Calculated properties

HfMoSi(210) (Pnma) by r2SCAN meta-GGA => vacuum work function 4.42 eV
Pb5Bi4 (C2/m), (22-1) surface by r²SCAN+rVV10 => vacuum work function 3.91 eV